Simulation summary

Within RPBE ΔSCF on r2SCAN+rVV10 geometries, a surface Mo atom (bonded to 10 Mo, and to N of the adsorbate; 0.1 Å above the adsorbate-free surface's top heavy atom) beside intact adsorbed tBuNH2 on clean Mo(110) surface (adsorbed at a surface density of 0.89 × 10¹⁴ per cm²) (remark: its lab check passed, but had no case like this) is found to have a Mo 3d5/2 core-level binding energy (CLBE, Fermi-level reference, aligned to one measured peak) of 227.80 eV and a Mo 3d5/2 binding energy shift relative to the substrate peak of -0.09 eV.